Within PET-MAD-S 1.6 (machine-learned potential), Ir3Ga2Al (P4/mmm) is found to have a lowest Γ-point phonon frequency excluding acoustic modes (imaginary reported as negative) of 68.27 cm^-1.